First-principles data

r²SCAN+rVV10 run on α-cristobalite SiO2(101) at a hydroxyl coverage of 4.9 nm⁻² (one OH per silanol Si), reaction O-Si(OEt)3* + O → O-Si(OEt)2(OCHMe)* + OH (hydrogen abstraction by a radical; following O-H* + Si(OEt)4 → O-Si(OEt)3* + EtOH; the grafted Si is bonded to one O of the surface), 1.63 nm² cell (remark: not checked against measurements; no saddle was found) finished: activation barrier (from the start of the path) = 0.00 eV, overall barrier (largest rise from any state to a later one, desorption included) = 0.20 eV